Relaxed structures from a DFT study of interstitial C near the interface of SiO2 on 4H-SiC(1-100)

They can include metastable forms and reference structures, such as a clean host or a free molecule. Learned potentials proposed many of the starting structures, and made any amorphous part.

A periodic cell (C161H8O138Si224, charge -2), relaxed in HSE06:
531
Lattice="12.3112 10.0772 0 -12.3112 10.0772 0 -0.1149 0.7693 25.09" pbc="T T T"
C 4.654 7.431 0.041
Si -4.675 5.165 0.205
C -4.535 7.066 0.223
C -7.689 7.187 0.175
C 1.542 7.178 0.228
H -9.268 10.038 0.215
H 3.044 10.041 0.2
Si -4.628 15.226 0.224
Si 4.54 15.355 0.194
Si 1.6 5.256 0.323
C 7.805 7.086 0.277
Si 1.496 15.37 0.34
C 1.509 17.257 0.259
Si -1.54 5.136 0.358
C -1.548 7.03 0.368
Si -1.538 15.215 0.377
C -1.553 17.106 0.369
Si 6.208 7.784 1.047
C -3.149 4.542 1.141
Si -6.13 7.763 1.082
Si 3.094 7.762 1.123
C 6.181 9.687 1.147
Si 3.042 12.861 1.141
C -6.174 14.602 1.092
C 6.088 14.669 1.08
Si 0.008 2.652 1.186
Si 3.008 2.8 1.175
C 0.005 4.532 1.155
Si -3.072 7.747 1.212
Si 0.012 7.74 1.169
Si -9.24 7.762 1.151
Si 9.243 7.766 1.225
C -9.256 9.621 1.231
C -6.127 9.635 1.199
C -3.099 9.638 1.208
C -0.056 9.628 1.213
C 3.057 9.642 1.223
C 9.215 9.666 1.209
Si -0.001 12.723 1.182
Si -6.184 12.763 1.188
Si 6.123 12.793 1.181
C -3.092 14.609 1.177
C 0.018 14.609 1.198
C 3.052 14.753 1.203
Si -0.022 17.831 1.19
C -0.065 19.703 1.219
Si -3.102 2.699 1.251
C 2.963 4.591 1.266
Si -3.107 12.771 1.254
Si -7.706 10.284 2.047
Si 4.61 10.284 2.027
C -7.747 12.163 2.037
C 1.545 12.163 2.049
C 4.569 12.187 2.018
C 1.515 2.05 2.085
C -1.553 2.083 2.099
Si -10.806 10.264 2.071
Si -4.625 10.254 2.115
Si -1.566 10.253 2.112
Si 1.515 10.267 2.057
Si 7.677 10.275 2.095
Si 10.741 10.27 2.116
C -4.644 12.134 2.102
C -1.545 12.146 2.096
C 7.655 12.173 2.094
Si 6.075 5.209 2.829
Si -6.187 5.221 2.895
Si -3.114 5.207 2.924
Si 0.002 5.185 2.936
Si 3.052 5.217 2.913
C -6.151 7.113 2.88
C -0.008 7.092 2.939
C 3.069 7.128 2.918
C 6.151 7.121 2.853
Si -3.118 15.284 2.932
C 3.067 17.21 2.938
C -3.089 7.102 2.963
Si -0.017 15.273 2.964
Si 3.059 15.326 2.965
C -3.083 17.184 2.974
C -0.015 17.173 2.955
Si -1.554 2.703 3.849
Si 1.516 2.71 3.833
C -4.654 4.594 3.816
C -1.569 4.589 3.822
C 4.586 4.597 3.827
Si -4.631 7.731 3.825
Si -1.541 7.722 3.835
Si 1.535 7.731 3.815
Si 4.611 7.74 3.774
Si 7.666 7.726 3.806
Si -7.696 7.752 3.799
C -10.802 9.621 3.848
C -7.705 9.633 3.828
C 1.512 9.628 3.834
C 4.608 9.639 3.809
Si -7.734 12.791 3.803
Si -4.649 12.787 3.838
Si -1.556 12.777 3.847
Si 1.525 12.78 3.826
Si 4.583 12.785 3.807
Si 7.669 12.784 3.845
C -4.67 14.674 3.801
C -1.567 14.663 3.84
C 4.598 14.675 3.821
Si -1.552 17.806 3.849
Si 1.522 17.819 3.836
C 1.51 4.595 3.883
C -4.629 9.613 3.87
C -1.56 9.612 3.869
C 7.677 9.622 3.851
C 10.749 9.618 3.871
C 1.525 14.67 3.858
Si -0.02 0.184 4.734
C -0.025 2.077 4.737
Si -9.254 10.262 4.708
Si -6.176 10.265 4.716
Si -3.094 10.256 4.741
Si -0.016 10.255 4.727
Si 3.061 10.255 4.697
Si 6.134 10.259 4.706
Si 9.212 10.256 4.735
C -9.26 12.153 4.717
C -6.188 12.154 4.704
C -3.098 12.153 4.731
C -0.015 12.153 4.722
C 3.056 12.154 4.707
C 6.124 12.156 4.699
C 9.212 12.154 4.732
Si -4.641 5.224 5.593
Si -1.561 5.221 5.596
Si 1.506 5.221 5.624
Si 4.59 5.223 5.577
C -7.705 7.119 5.587
C -4.633 7.113 5.603
C -1.553 7.112 5.615
C 1.518 7.118 5.614
C 4.604 7.123 5.576
C 7.674 7.116 5.593
Si -4.652 15.299 5.574
Si -1.565 15.299 5.604
Si 1.514 15.299 5.625
Si 4.598 15.302 5.591
C -1.553 17.189 5.624
C 1.52 17.191 5.621
Si -0.03 2.707 6.493
C -3.097 4.593 6.488
C -0.043 4.595 6.518
C 3.057 4.595 6.508
Si -9.245 7.741 6.487
Si -6.168 7.744 6.477
Si -3.092 7.741 6.49
Si -0.02 7.738 6.501
Si 3.066 7.737 6.477
Si 6.138 7.74 6.467
C -9.257 9.627 6.49
C -6.171 9.629 6.49
C -3.088 9.629 6.512
C -0.022 9.627 6.504
C 3.055 9.628 6.481
C 6.139 9.63 6.482
C 9.219 9.629 6.507
Si -9.263 12.783 6.473
Si -6.181 12.782 6.458
Si -3.095 12.783 6.493
Si -0.027 12.781 6.486
Si 3.051 12.778 6.471
Si 6.133 12.778 6.46
Si 9.218 12.78 6.496
C -6.186 14.668 6.471
C -3.103 14.671 6.485
C -0.034 14.67 6.508
C 3.062 14.669 6.503
C 6.129 14.666 6.472
Si -3.099 17.816 6.487
Si -0.023 17.817 6.508
C -0.023 19.703 6.509
Si 4.597 10.256 7.348
C -7.716 12.153 7.332
C 4.596 12.152 7.328
C -1.557 2.085 7.407
C 1.503 2.078 7.366
Si -10.797 10.262 7.376
Si -7.715 10.26 7.354
Si -4.632 10.263 7.37
Si -1.552 10.265 7.394
Si 1.516 10.259 7.371
Si 7.677 10.261 7.366
Si 10.757 10.264 7.395
C -4.64 12.156 7.357
C -1.553 12.164 7.4
C 1.505 12.154 7.36
C 7.67 12.155 7.356
C -6.16 7.115 8.248
C 6.149 7.116 8.243
Si -6.184 15.301 8.228
Si 6.13 15.301 8.233
Si -3.095 5.227 8.262
Si -0.048 5.225 8.286
Si 3.058 5.221 8.28
C -3.093 7.12 8.27
C -0.033 7.118 8.293
C 3.066 7.117 8.272
Si -3.1 15.304 8.257
Si -0.044 15.301 8.283
Si 3.061 15.298 8.281
C -3.095 17.197 8.268
C -0.031 17.193 8.295
C 3.068 17.192 8.276
Si 1.492 2.697 9.125
C -4.649 4.594 9.097
Si -7.682 7.732 9.14
Si -4.629 7.748 9.147
Si 1.519 7.741 9.149
Si 4.627 7.73 9.135
Si 7.679 7.747 9.142
C -7.708 9.615 9.123
C -4.624 9.633 9.144
C 4.602 9.614 9.117
C 7.686 9.633 9.14
Si -7.712 12.783 9.076
Si -4.642 12.785 9.117
Si 1.494 12.773 9.121
Si 4.6 12.78 9.074
Si 7.669 12.784 9.117
C -4.65 14.672 9.097
C 1.496 14.663 9.149
Si -1.555 2.713 9.186
C -1.582 4.604 9.22
C 1.493 4.588 9.154
C 4.614 4.594 9.169
Si -1.574 7.748 9.181
C -10.803 9.628 9.157
C -1.549 9.637 9.175
C 1.508 9.628 9.153
C 10.762 9.636 9.175
Si -1.554 12.79 9.181
C -1.581 14.682 9.212
C 4.616 14.67 9.167
Si -1.576 17.824 9.179
Si 1.52 17.819 9.152
C -9.252 12.123 9.911
C 3.06 12.122 9.906
Si -9.244 10.227 10.003
Si 3.067 10.226 9.999
Si -6.176 10.265 9.986
Si -3.089 10.276 10.039
Si 6.134 10.263 9.982
Si 9.221 10.274 10.035
C -6.196 12.147 9.956
C 6.115 12.146 9.953
C -3.11 12.158 10.018
C 9.199 12.157 10.019
C -0.009 2.096 10.108
Si -0.017 10.27 10.075
C -0.008 12.174 10.102
Si -0.017 20.346 10.078
Si -4.657 5.234 10.839
Si -4.659 15.312 10.838
Si 1.485 5.235 10.913
C -7.639 7.113 10.926
C -4.625 7.134 10.932
C 1.522 7.126 10.93
C 4.67 7.114 10.924
C 7.684 7.134 10.928
Si 1.488 15.311 10.909
C 1.524 17.202 10.931
Si 4.652 5.22 10.972
Si -1.593 5.257 11.018
C -1.597 7.151 10.991
Si -1.593 15.334 11.012
Si 4.654 15.297 10.972
C -1.596 17.227 10.987
Si -9.271 12.778 11.602
Si 3.042 12.777 11.598
C 3.037 4.588 11.737
C 6.142 9.68 11.75
Si -6.239 12.755 11.703
Si 6.072 12.753 11.701
C 3.04 14.665 11.733
C -3.19 4.566 11.784
Si 3.115 7.696 11.765
Si -6.13 7.807 11.822
Si -0.027 7.762 11.802
Si 6.18 7.806 11.818
C -9.23 9.569 11.787
C 3.08 9.569 11.783
C -6.168 9.68 11.754
C -3.086 9.698 11.829
C 9.225 9.697 11.823
Si -3.098 12.766 11.784
Si 9.212 12.764 11.786
C -6.1 14.627 11.85
C -3.19 14.645 11.782
C 6.211 14.626 11.848
Si -0.027 17.837 11.802
Si 3.117 17.774 11.766
Si -0.009 2.752 11.917
C -0.044 4.649 11.925
Si -3.133 7.822 11.864
C -0.016 9.627 11.873
Si -0.008 12.829 11.91
C -0.04 14.724 11.915
Si -3.134 17.898 11.858
C -0.011 19.701 11.874
C 1.619 2.054 12.645
Si -7.714 10.282 12.641
Si 4.596 10.281 12.637
C 1.619 12.132 12.638
C -7.792 12.172 12.585
C -4.703 12.202 12.628
C 4.519 12.171 12.582
C 7.607 12.2 12.626
C -1.572 2.086 12.705
Si -10.736 10.225 12.676
Si 1.573 10.226 12.668
Si -4.658 10.336 12.658
Si 7.653 10.334 12.653
C -1.57 12.167 12.702
Si -1.545 10.296 12.777
Si 10.767 10.291 12.77
O -3.618 4.94 13.138
O -3.617 15.018 13.136
O 3.285 6.925 13.219
O 3.29 17.002 13.219
O -0.074 7.103 13.303
O -0.075 17.172 13.301
Si 2.987 5.337 13.436
O 6.391 7.505 13.446
Si 2.993 15.414 13.432
O -5.922 7.507 13.451
O -3.338 7.57 13.496
Si -5.158 14.524 13.511
Si 7.152 14.52 13.509
O -3.335 17.645 13.487
Si 0.082 5.508 13.607
Si 0.088 15.577 13.597
H -1.639 2.468 13.732
H -1.634 12.555 13.727
O 2.123 2.526 13.927
O 2.123 12.603 13.921
O -4.994 12.912 13.867
O 7.315 12.909 13.866
H -7.674 9.832 14.046
H 4.635 9.831 14.043
Si -8.55 12.86 14.116
Si 3.761 12.858 14.111
O 1.563 5.253 14.181
O -10.572 9.728 14.209
O -4.697 9.731 14.173
O 1.721 9.723 14.198
O 7.615 9.728 14.167
O 1.569 15.329 14.175
O 3.995 4.407 14.315
Si -4.651 8.105 14.32
Si 7.664 8.102 14.312
O 10.828 9.817 14.336
O 4 14.482 14.31
O -1.492 9.837 14.351
O -5.685 5.113 14.846
O -0.92 5.095 14.802
O -0.907 15.136 14.783
O -5.685 15.191 14.849
O -8.125 12.177 15.489
O 4.182 12.179 15.488
Si 1.757 9.023 15.646
O 2.79 7.77 15.729
O 2.806 17.838 15.738
Si 1.775 19.095 15.655
O -4.654 7.833 15.911
O 7.672 7.827 15.901
Si -1.129 9.432 15.88
O 0.253 18.612 15.944
Si -1.109 19.496 15.862
O 0.234 8.549 15.951
Si -0.982 4.693 16.367
O 5.066 6.442 16.435
Si -0.983 14.772 16.356
Si 6.1 15.247 16.368
Si -6.221 15.263 16.37
O -1.314 3.113 16.451
O -7.234 6.425 16.452
O -1.317 13.194 16.479
O -2.356 8.694 16.593
O -2.331 18.762 16.581
O -10.015 10.116 16.737
O 2.279 10.135 16.71
O 11.536 10.72 16.731
Si -8.32 7.542 16.833
Si 3.976 7.553 16.826
O -0.808 10.722 16.774
Si -8.132 12.93 16.924
Si 4.18 12.935 16.92
O -6.862 13.9 16.958
O 5.468 13.882 16.957
O -2.202 15.579 17.012
O 2.913 3.832 17.121
O 0.435 4.933 17.142
O -2.193 5.47 17.079
O -7.681 9.037 17.095
O 4.607 9.051 17.094
O 2.939 13.951 17.114
O 0.434 15.019 17.14
O -4.891 5.277 17.239
Si -3.808 8.372 17.224
Si 8.525 8.371 17.207
O -4.909 15.377 17.249
Si -0.661 2.036 17.465
Si -0.63 12.125 17.477
Si -8.715 10.161 17.716
Si 3.563 10.171 17.708
O 0.92 12.517 17.705
O 0.87 2.44 17.778
Si 1.497 3.93 17.876
O -4.538 9.654 17.941
O 7.809 9.683 17.882
O -8.122 11.655 17.927
O 4.162 11.665 17.928
Si 1.512 14.017 17.85
Si -3.522 5.554 17.997
Si -3.511 15.631 17.967
O 3.234 7.125 18.199
O 3.254 17.198 18.215
O -3.648 7.159 18.319
O -3.625 17.239 18.302
O -1.402 2.066 18.887
O -1.276 12.199 18.94
O -3.366 14.42 19.041
O -3.442 4.402 19.145
O -9.133 9.611 19.18
O 3.109 9.618 19.156
O 1.77 4.358 19.401
Si 7.977 10.258 19.428
O 1.775 14.411 19.39
Si 3.269 8.042 19.541
Si -4.32 10.225 19.483
Si -9.008 8.034 19.557
O -2.759 9.787 19.64
O 9.521 9.794 19.648
O -4.443 11.882 19.724
O 7.833 11.921 19.685
O -7.541 7.787 20.172
O 4.728 7.836 20.16
Si -3.791 13.373 20.248
O 6.906 9.43 20.336
Si 8.491 13.355 20.285
O 2.002 7.618 20.407
O -0.671 8.166 20.412
O -5.346 9.335 20.435
O 2.024 17.721 20.427
O -0.677 18.237 20.392
Si -1.146 2.129 20.49
Si -1.079 12.26 20.547
Si -1.689 9.39 20.782
Si -1.722 19.44 20.782
O 0.047 3.103 20.895
Si 1.113 4.307 20.887
Si 1.177 14.425 20.896
Si 6.066 8.177 21.004
O 11.455 10.715 21.047
O 0.155 13.181 21.029
O -2.509 2.763 21.075
O 0.358 5.738 21.096
O 6.927 6.82 21.081
Si 0.577 7.345 21.099
Si -6.232 8.093 21.068
O -0.84 10.745 21.075
O -2.462 12.906 21.064
O 0.381 15.831 21.074
Si 0.576 17.442 21.086
O -5.409 6.702 21.24
O -4.615 14.35 21.24
O 7.726 14.291 21.407
O 2.232 3.914 21.984
O -2.694 8.998 21.973
O 9.606 8.962 21.979
O 2.411 14.227 21.963
Si -4.68 15.786 22.105
Si -4.546 5.669 22.164
O -3.105 6.442 22.339
O 5.516 8.609 22.449
O -3.177 16.496 22.36
O -6.829 8.369 22.533
O 0.664 7.912 22.589
O 0.641 17.986 22.588
Si -2.962 7.893 23.088
O -9.366 8.972 23.143
O 2.943 9.126 23.061
Si -2.999 17.932 23.101
Si 2.698 4.283 23.504
O 4.232 4.747 23.454
Si 4.491 9.194 23.536
Si 2.741 14.588 23.512
Si -7.83 8.937 23.644
O -5.008 5.485 23.721
Si 1.454 8.818 23.65
O -11.54 10.3 23.712
O 0.757 10.309 23.701
O 4.965 10.759 23.66
C -5.385 15.598 23.702
Si 1.417 18.873 23.672
O -7.331 10.489 23.778
O 4.094 15.496 23.773
O 1.595 5.417 23.895
O -4.328 8.23 23.936
O -1.812 10.941 23.925
O 10.506 10.928 23.919
O -4.653 10.963 23.902
O 7.669 11.022 23.876
O 1.465 15.504 23.929
H -1.646 5.498 24.033
O 8.013 8.288 24.001
O -1.68 18.144 24.045
O -1.679 8.108 24.051
H -1.606 15.559 24.057
Si 5.29 5.605 24.366
O 4.373 6.982 24.416
Si -0.321 1.033 24.598
Si -0.323 11.112 24.593
Si -6.126 11.181 24.602
Si -3.232 11.28 24.639
Si 6.198 11.282 24.557
Si 9.091 11.285 24.63
O 2.863 13.345 24.584
O 2.693 3.117 24.662
O -0.114 2.646 24.8
O -0.084 12.729 24.794
O -6.345 12.767 24.814
O 6.028 12.887 24.778
O 9.115 12.906 24.844
O -3.207 12.893 24.85
